Simulation summary

At the HSE06 on r2SCAN+rVV10 geometries level, Mg-doped wurtzite GaN with 12.5% cation substitution and compensating N vacancies on 4.17% of N sites (zero external stress, single Ga42Mg6N46 SQS cell, lowest-lying free (unconstrained) switching path found, 48-f.u. cell) (remark: not checked against measurements) shows a polarisation switching barrier of 85.9 meV per formula unit. According to r2SCAN+rVV10, one Kr atom in FSG (SiOF) with 7 at.% F (modeled as Si36F8O68) (at the saddle point of the hop through one cell's limiting aperture, a ring window of 11 Si and 11 O atoms, centered 2.11 Å from the closest atom of the undeformed glass, nearest contact Kr–O 2.88 Å) (remark: the glass is a bond-switching model) has a highest harmonic frequency of the guest (host atoms fixed) of 150 1/cm and a harmonic vibrational frequency of the guest's 2nd highest mode with the glass atoms frozen of 80 1/cm. According to B3LYP-D4/C-PCM, acid hydrolysis of the Ga–N bond in the GaN cluster model Ga(OH)2(H2O)-NH2 by aqueous H3O⁺ (extra explicit H2O: 3, etchant: 1 mol/L, reaction type: hydrolysis) (remark: this method missed its lab check; the metal has fewer neighbors than in many solids, so may react far more easily than its film; the metal may hold too few waters; ωB97M-V's barriers on metals are below measured ones) has a Gibbs free energy rise ΔG (25 °C, between the two barrier-defining points of ωB97M-V) of 51.3 kJ mol⁻¹. According to DFT (r2SCAN), an In atom (with a share of the trapped electrons; neighbours O at 2.14, 2.27, 2.34 and 2.42 Å; nearest metal Zn at 2.84 Å; 1.57 Å from the defect) at an O vacancy holding one H (charge -1; as H on metal; the missing O was bonded to 2 In and 2 Zn; nearest metals In at 1.6 Å, In at 1.9 Å, In at 2.5 Å, Zn at 2.5 Å and Zn at 2.8 Å) in amorphous In-Ga-Zn-O (In:Ga:Zn = 5:1:6) (remark: not checked against measurements; a learned potential made the glass; it may ionize in a larger cell; metals trap two of the electrons, and in HSE06 such forms are almost never as stable as charge +1; includes a lasting rearrangement of the glass; without the cell's charged background, about 0.2 eV higher per unit of positive charge; with the core hole its sign may differ) has an initial-state In 1s binding energy relative to the average for indium in the defect-free film of 0.63 eV and a change in the atom's initial-state In 1s binding energy on introducing the defect of 0.46 eV. According to DFT (r2SCAN), a substitutional osmium impurity at the gallium site in beta-Ga2O3 in C2/m (ground-state structure at each charge state q) (remark: the supercell may bias an open shell's anisotropy; not checked against measurements) has a lowest principal value of the elastic dipole tensor for q = +1, EF = E_VBM (positive = expansive) of 2.1 eV, a middle principal elastic dipole moment at charge +1, Fermi level at VBM (sign convention: positive expands the crystal) of 3.9 eV and a maximum eigenvalue of the elastic dipole tensor Pij for q = +1 and EF = E_VBM (positive = expansive) of 6.8 eV. According to DFT (LDA), vacancy-compensated La-doped ZrO2 (monoclinic, P21/c) with 12.5% La on cation sites and 3.12% vacancies on O sites (εxx = εyy = 0% referred to the polar phase's (001) plane, this phase's own lowest-energy orientation, one SQS realization, Zr28La4O62) (remark: not checked against measurements) has a calculated band gap Eg (counting any defect levels) of 3.55 eV. At the transition-state theory on ωB97M-V//r2SCAN+rVV10 level, trimethoxy(propyl)silane adsorbed on methylated amorphous SiO2 with 2.8 Si-CH3/nm² and 1.4 OH/nm² (model of SiOCH) (10 Pa gas pressure, 1.45 nm² cell) (remark: not checked against measurements; one patch of a glass that a learned potential made; the slab may have a lower form) shows a log10 θeq of the intact molecule at 250 °C, neglecting reactions of -6.3. According to rev-vdW-DF2//r2SCAN+rVV10, the reaction O-[C3H9Si]* + Hf(NMe2)4 → O-Hf(NMe2)3* + [C3H9Si]NMe2 (Hf(NMe2)4 = tetrakis(dimethylamido)hafnium) at a full inhibitor layer of (dimethylamino)trimethylsilane (bound by SiMe3(NMe2) + H* → SiC3H9* + C2H7N; 3.0 per nm²), less one molecule per cell, on hydroxylated monoclinic ZrO2 (-111) surface with a bridging OH density of 4.5 nm⁻² (in-plane cell area 1.33 nm²) (remark: not checked against measurements; from a constrained structure, not a true saddle) has a transition-state energy relative to the separated reactants of 1.36 eV and an energy barrier with respect to the adsorbed state of 1.83 eV. At the ωB97M-V//ωB97X-D3(BJ) level, the reactant complex of the gas-phase reaction WCl5 + cyclo[NHSiH2NHSiH2] → W(cyclo[NSiH2NHSiH2])Cl4 + HCl (doublet; second reactant: a molecular model of a silazane ring of two Si; surface modeled: silicon nitride) (remark: not checked against measurements; a structure keeps a stray imaginary mode; strong spin-orbit coupling is left out) shows an enthalpy at 298 K with respect to the infinitely separated reactants of -106.4 kJ mol⁻¹. According to r2SCAN+rVV10, a 5-layer stack of BN in Ab Bc Ca Bc Ab stacking (sites lettered from the bottom, anions in capitals) (remark: not checked against measurements) has an average electrostatic potential at the atoms of layer 5 relative to those of layer 4 (layers numbered from the bottom) of -143.3 mV and a charge transfer (CT) in electrons from lower layer 4 to upper layer 5 of 3.27 ×10¹² cm⁻². According to LAK on r2SCAN geometries, an O atom (bonded to 2 Ga and 1 Zn at 1.84 to 1.92 Å) (the lower in coupling of 2 such) in amorphous In-Ga-Zn-O (In:Ga:Zn = 1:3:2) (sample 5, generated by quenching, no defect introduced) (remark: such values missed their lab check; a learned potential made the glass) has an electric quadrupole coupling constant C_Q of the O-17 nucleus of 4.34 MHz. According to ωB97M-V//r2SCAN+rVV10, the reaction Y(acac)* + F* + Sn(acac)2(g) → Y(acac)2* + SnF(acac)(g) at a top Y atom (originally bonded to 8 F) on YF3(010) surface (1.66 nm² slab cell) (remark: not checked against measurements; a state may be metastable) has a reaction energy of the ligand's uptake of -0.22 eV. At the DFT (r2SCAN) level, cubic Si in Fd-3m (under uniaxial tension along [210], all other stress components relaxed) shows a true tensile stress at 1% strain of 1.57 GPa, a true tensile stress at 2.5% strain of 3.89 GPa, a true tensile stress at 5% strain of 7.60 GPa, a true tensile stress at 7.5% strain of 11.1 GPa, a true tensile stress at 10% strain of 14.1 GPa and a true tensile stress at 12.5% strain of 16.8 GPa. At the B2GP-PLYP-D3(BJ)//ωB97X-D3(BJ) level, gaseous MoO2⁻ (quartet, anion of: molybdenum dioxide) (remark: the doublet is spin-contaminated, so the true gap may differ much) shows a doublet-state electronic energy with respect to the quartet state of 0.36 eV. According to r2SCAN+rVV10, the etch step (*N)2SiF2 + CHF3(g) → (*N)SiF3 + *N(CHF2) (CHF3 breaking the Si-N back bond; once the site has reacted with 1 HF) on amorphous Si3N4 with 4.3 F and 4.3 NH per nm² (at the Si that starts bonded to F at 1.58, F at 1.58, N at 1.72 and N at 1.74 Å, whose 1.72 Å bond breaks, 1.16 nm² cell) (remark: its edge-sharing tetrahedra may be unusually reactive; one patch of a glass that a learned potential made; one site of one small amorphous model; the surface is metastable, as it has a lower form) has a Δμ⊥ per cell (initial surface → adsorbed products, outward positive) of -0.13 e Å. According to HSE06 ΔSCF on r2SCAN+rVV10 geometries, a C atom (bonded to 3 H and C; 2.1 Å above the adsorbate-free surface's top heavy atom) of intact adsorbed iPrOH on hydroxylated anatase TiO2(001), with 4.7 terminal OH per nm² (coverage 0.78 per nm²) (remark: the real surface's full reconstruction is left out) has a C 1s core ionization energy (relative to the vacuum level of the surface with no adsorbate, calibrated using one experimental peak) of 290.73 eV. According to r2SCAN+rVV10//rev-vdW-DF2, the reaction Ti(NH2)CpCl* → Ti(NH2)(Cp)* + Cl* on N/Ti-terminated TiN(100) (remark: the same calculation in rev-vdW-DF2 missed its lab check) has an Ea from the adsorbed reactant of 0.70 eV. At the r2SCAN-D4//PBE0-D3(BJ) level, the gas-phase reaction W(NMe2)6 → W(NMe2)5 + NMe2 (remark: not checked against measurements) shows a bond dissociation energy at 298 K (as an enthalpy) of 241.5 kJ mol⁻¹. According to HSE06 ΔSCF on r2SCAN+rVV10 geometries, a C atom (bonded to 3 H and N; C-N 1.44 Å; one of 8 alike) of gaseous tris(dimethylamido)aluminium dimer ([Al(NMe2)3]2) (molecule in isolation) (remark: its lab check passed, but lacked some of these elements) has a C 1s binding energy (referenced to the vacuum level, calibrated to one measured line) of 290.80 eV and a XPS chemical shift of C 1s vs. C bonded to 4 H in CH4(g) of -0.04 eV. At the harmonic transition-state theory on rev-vdW-DF2 level, the reaction CH3CHCHC* → CH2CHCHC* + H* on Ru(10-11) (remark: this method missed its lab check on barriers) shows a log10 of the forward rate coefficient in s⁻¹ at 200 °C of 10.6, a log10 of the forward rate coefficient in s⁻¹ at 300 °C of 10.9, a log10 of the forward rate coefficient in s⁻¹ at 400 °C of 11.1 and a common logarithm of the rate constant of the back reaction in s⁻¹ per site, at 300 °C and unit coverages of 5.2. At the hybrid DFT (HSE06) level, a vacant germanium site neighboring a vacant silicon site in zinc-blende SiGe (an ordered alloy, charge -3, spin 1/2, about C1 symmetry, nucleus: Ge with 3 Si at 2.42 to 2.45 Å, 3.41 Å from the atom with the most spin) (remark: sensitive to the k-mesh) shows a site spin magnetisation (Voronoi-cell integration) of 0.125 electrons, an integrated s spin density inside the atomic PAW sphere of 0.031 electrons, a p-projected spin magnetization within the atom's PAW sphere of 0.048 electrons and a d-orbital spin population in the atom's PAW sphere of 0.001 electrons. At the HISS level, H_i near the a-Al2O3/a-InGaZn4O7 interface (on the a-Al2O3 side, 1.1 Å from interface 1, bonds: 1 O at charge +1, 1 Ga and 1 Zn at charge -1) (remark: one site in one model; one charge is only metastable; its depth differs with its charge; the same calculation in HSE06 missed its lab check) shows an Et − Ev (+1/-1), a-InGaZn4O7 of 4.20 eV. At the r2SCAN+rVV10 level, SbBr3 adsorbed on bare Cu(111) (coverage 1.14 per nm², intact) (remark: this method missed its lab check; at best metastable, as a reacted form is lower in r2SCAN+rVV10) shows an adsorption energy E_ads (negative = exothermic) of -1.05 eV. At the scalar-relativistic LDA level, the Al + Cr system (two neutral atoms in free space) (lowest state found, head-on (180° c.m. scattering), c.m. energies) (remark: not checked against measurements) shows a r_min at 1 eV of 1.807 angstrom, a r_min at 3 eV of 1.657 angstrom, a r_min at 10 eV of 1.399 angstrom, a r_min at 30 eV of 1.153 angstrom, a r_min at 100 eV of 0.901 angstrom and a r_min at 300 eV of 0.652 angstrom. According to DFT (r2SCAN), Te on Pt's site at the top of the slip by 1/6[11-2] on (111) in Pt in Fm-3m (remark: not checked against measurements) has a segregation energy at the site closest to the fault plane (negative = bound) of -0.313 eV and a Δγ per 1% of sites (dilute random solution estimate) of -16.1 mJ/m². At the DD-PBE0 + transition-state theory with r2SCAN prefactors level, H_i in amorphous InGaZnO4 with a low mass density of 5.24 g/cm³ (realization no. 8 of the 168-atom cell) (remark: a learned potential made the glass; the activation energy is too high, to judge by measurements) shows a log10 of the defect diffusivity in cm²/s, charge +1, 100 °C of -22.7, a log10 of the defect diffusivity in cm²/s, charge +1, 200 °C of -18.4, a log10 of the defect diffusivity in cm²/s, charge +1, 300 °C of -15.5 and a log10 of the defect diffusivity in cm²/s, charge +1, 400 °C of -13.5. At the scalar-relativistic r2SCAN level, the Mo + I system (two neutral atoms in free space) (lowest-energy spin-unrestricted solution found) shows a mean-square total spin ⟨S²⟩ at a distance of 2.4 Å of 8.78. According to ωB97M-V//ωB97X-D3(BJ), the WO(NH2)⁺ + NH2 dissociation channel of isolated WO(NH2)2⁺ (remark: not checked against measurements; a ground state's spin is unsure) has a 0 K dissociation energy of 5.19 eV. At the RPBE at r2SCAN's lattice level, a substitutional aluminum impurity at the indium site neighboring an interstitial hydrogen atom in cubic In2O3 (C1 geometry, q = +1) shows a H-O bond distance at the defect site of 0.989 angstrom, a H···A distance (A = nearest acceptor faced by the defect H, here O) of 1.835 angstrom and an average distance between the defect Al atom and 2 neighboring O atoms of 1.925 angstrom. At the r2SCAN-D4//ωB97X-D3(BJ) level, gaseous Ag(CO) (name: carbonylsilver) (remark: not checked against measurements) shows a vertical ionisation energy (VIE) of 7.33 eV, an adiabatic ionization energy of 6.71 eV, an electron affinity (vertical) of 1.17 eV, an adiabatic electron affinity (anion is a weakly bound complex of fragments) of 1.15 eV and an E(neutral) − E(anion) at the optimised anion geometry (weakly bound fragments) of 1.31 eV. At the r2SCAN-D4//ωB97X-D3(BJ) level, gas-phase dissociative attachment (e + Pt(PF3)3 → PF3 + Pt(PF3)2⁻) (remark: not checked against measurements) shows a reaction threshold energy from thermochemistry at 0 K of 0.25 eV. At the HSE06 (partly with r2SCAN force constants) + T-matrix and Boltzmann transport level, a substitutional nickel impurity at the tin site in rutile SnO2 in P4_2/mnm (neutral defects, 1 × 10²⁰ cm⁻³, directionally averaged) (remark: the same calculation in r2SCAN missed its lab check) shows a lattice thermal conductivity (LTC) at T = 200 K of 62.2 W m-1 K-1, a lattice thermal conductivity (LTC) at T = 400 K of 29.4 W m-1 K-1 and a lattice thermal conductivity (LTC) at T = 600 K of 19.3 W m-1 K-1.